First-principles data

According to r2SCAN, Hf6ZnGa2 [P-62m] has a Hf 5d electron count per atom (filled states) of 3.1, a Hf 5d-band center vs. E_F (occupied states) of -1.54 eV, a Zn 3d electron count per atom (filled states) of 9.9, a Zn 3d-band center vs. E_F (occupied states) of -7.45 eV, a Ga 4s electron count per atom (filled states) of 1.1 and a Ga 4s-band center vs. E_F (occupied states) of -6.65 eV.
At the r2SCAN level, CaPaWO6 [P-31c] shows a Pa magnetic moment of 0.17 μB and a W magnetic moment of 0.36 μB.
At the r2SCAN level, Na5AuP2 [P63/mmc] shows a hole effective mass m_h* in the (001) plane of 1.9 m_e and a m*_h,∥c of 1.6 m_e.
According to r2SCAN, Na2UO3(IO3)4 [C2] has an average Bader volume of Na of 9.1 Å^3, an average Bader volume of U of 14.6 Å^3, an average Bader volume of I of 16.7 Å^3 and an average Bader volume of O of 16.6 Å^3.